[WC] Ba4Se3S5 (No. 1) (remark: doubtful): mean electron effective mass = 0.23 m_e
[LDA] WSSe (No. 160), nanosheet, thickness 1 layer: mean electron effective mass = 0.37 m_e